First-principles data

We ran LDA on Cu3VSTe3 in R3m (remark: doubtful: it includes the strain energy of another functional's geometry) and found that its formation energy from the elements is -0.29 eV atom⁻¹.

When WSnS2Se2 in Cm is calculated with LDA (remark: doubtful: it includes the strain energy of another functional's geometry), the formation energy from the elements is -0.32 eV atom⁻¹.

When strontium nickel fluoride (SrNi2F6) in P-31m is calculated with optPBE-vdW (remark: doubtful: it includes the strain energy of another functional's geometry), the formation energy from the elements is -2.63 eV atom⁻¹.

We ran SCAN on BaSrSnGeN4 in I-4 (remark: doubtful: it includes the strain energy of another functional's geometry) and found that its formation energy from the elements is -0.50 eV atom⁻¹.

When Mo2WNi3P3 in Amm2 is calculated with LDA (remark: doubtful: it includes the strain energy of another functional's geometry), the formation energy from the elements is -0.61 eV atom⁻¹.

When intermetallic Sc3Au2Zn4 in C2/m is calculated with HSE06 (remark: doubtful: it includes the strain energy of another functional's geometry), the formation energy from the elements is -0.56 eV atom⁻¹.

We ran HSE06 on Ti3Ni in Cmcm (remark: doubtful: it includes the strain energy of another functional's geometry) and found that its formation energy from the elements is -0.12 eV atom⁻¹.

We ran r2SCAN+SOC on zirconium titanium platinum silicide (ZrTiPt2Si2) in R3m (remark: doubtful: it includes the strain energy of another functional's geometry) and found that its formation energy from the elements is -1.09 eV atom⁻¹.

When ZnCd5Se3TeS2 in Pm is calculated with LDA (remark: doubtful: it includes the strain energy of another functional's geometry), the formation energy from the elements is -0.55 eV atom⁻¹.

When intermetallic FeCoNi3 in R3m is calculated with PET-OMat-S (machine-learned potential), the formation energy from the elements is -0.01 eV atom⁻¹.

We ran r2SCAN on Pd5Au2Zn2 in C2/m and found that its formation energy from the elements is -0.32 eV atom⁻¹.

We ran HSE06+D3(BJ) on AsSb3P2 in Cm (remark: doubtful: it includes the strain energy of another functional's geometry) and found that its formation energy from the elements is 0.13 eV atom⁻¹.

We ran LDA on intermetallic Pt2Ni3Cu5 in P-6m2 (remark: doubtful: it includes the strain energy of another functional's geometry) and found that its formation energy from the elements is 0.05 eV atom⁻¹.

When SbAs2Se6 in C2/c is calculated with optB86b-vdW (remark: doubtful: it includes the strain energy of another functional's geometry), the formation energy from the elements is -0.05 eV atom⁻¹.

When La2PtSe in P63/mmc is calculated with PBEsol, the formation energy from the elements is -1.45 eV atom⁻¹.

We ran PET-OMAD-S+D3(BJ) (machine-learned potential) on Tl3AlGa2Se4Te2 in Cm and found that its formation energy from the elements is -0.24 eV atom⁻¹.

We ran LDA on Sc5BiTe4 in Immm (remark: doubtful: it includes the strain energy of another functional's geometry) and found that its formation energy from the elements is -1.15 eV atom⁻¹.

When Sc2Ag2HfZrS8 in C2/m is calculated with PET-OMat-S (machine-learned potential), the formation energy from the elements is -1.41 eV atom⁻¹.

When Y6C2NTe3 in C2/m is calculated with PET-OMAD-S (machine-learned potential), the formation energy from the elements is -1.15 eV atom⁻¹.

When Ti3Pd2PtIn3 in P-62m is calculated with BEEF-vdW, the formation energy from the elements is -0.39 eV atom⁻¹.

When yttrium ruthenium germanide (Y3Ru2Ge4) in C2/m is calculated with vdW-DF (remark: doubtful: it includes the strain energy of another functional's geometry), the formation energy from the elements is -0.66 eV atom⁻¹.

We ran PBEsol on potassium sodium mercury bromide (KNaHg2Br6) in R-3 and found that its formation energy from the elements is -1.06 eV atom⁻¹.

We ran r2SCAN+D3(BJ)-ATM on CuSn2GaO4 in C2/m and found that its formation energy from the elements is -1.38 eV atom⁻¹.

We ran r2SCAN+rVV10 on a 2D sheet of ScGeTe3 in P21/m (1L nanosheet) and found that its formation energy from the elements is -0.63 eV atom⁻¹.